Mn$_{3}$Zn in P4/nmm was studied in r2SCAN, where its density equals 6.59 g/cm^3, its decomposition energy (negative if stable) equals 3 meV/atom, its cohesive energy equals 2.86 eV/atom and its D(E$_{F}$) equals 0.61 per eV per atom.

Within r2SCAN+rVV10, AlC$_{2}$Ca in P2$_{1}$/m is found to have a density of 2.83 g/cm^3, a decomposition energy (negative if stable) of 80 meV/atom and a cohesive energy of 5.59 eV/atom.

Within r2SCAN+U, Fe2MoO6 in P-1 is found to have a density of 4.35 g/cm^3 and a decomposition energy (negative if stable) of 105 meV/atom.

CrSe in I4/mmm was studied in r2SCAN, where its density equals 4.74 g/cm^3, its decomposition energy (negative if stable) equals 173 meV/atom and its cohesive energy equals 3.55 eV/atom. In the lab, CrSe (P63/mmc) shows a density of 6.1 g/cm³.

Within r2SCAN+rVV10, S$_{5}$V$_{2}$Zr in P-1 is found to have a density of 3.88 g/cm^3, a decomposition energy (negative if stable) of 22 meV/atom, a cohesive energy of 5.34 eV/atom and a D(E$_{F}$) of 0.16 per eV per atom.

Within r2SCAN, Co$_{3}$NiY$_{2}$ in R-3m is found to have a density of 7.38 g/cm^3, a decomposition energy (negative if stable) of 33 meV/atom, a cohesive energy of 4.69 eV/atom and a D(E$_{F}$) of 0.30 per eV per atom.

Ga7C in Cm was studied in r2SCAN, where its density equals 5.57 g/cm^3, its decomposition energy (negative if stable) equals 40 meV/atom, its cohesive energy equals 3.40 eV/atom and its D(E$_{F}$) equals 0.17 per eV per atom.

Within r2SCAN+rVV10, Ag2NbO3 in P21/c is found to have a density of 7.53 g/cm^3, a decomposition energy (negative if stable) of 1 meV/atom, a cohesive energy of 5.38 eV/atom and a D(E$_{F}$) of 0.06 per eV per atom.

AcTe$_{2}$Tl in Fm-3m was studied in r2SCAN+rVV10, where its density equals 8.58 g/cm^3, its decomposition energy (negative if stable) equals 86 meV/atom and its cohesive energy equals 4.04 eV/atom.

La$_{2}$O$_{5}$SrZn in Pnma was studied in r2SCAN, where its density equals 6.08 g/cm^3, its decomposition energy (negative if stable) equals 78 meV/atom and its cohesive energy equals 5.81 eV/atom.

Within r2SCAN, CIn$_{8}$ in P-3m1 is found to have a density of 6.97 g/cm^3, a cohesive energy of 2.81 eV/atom and a D(E$_{F}$) of 0.37 per eV per atom.

AgGeLiO$_{2}$ in I-4 was studied in r2SCAN, where its density equals 4.84 g/cm^3, its decomposition energy (negative if stable) equals 274 meV/atom and its cohesive energy equals 4.08 eV/atom.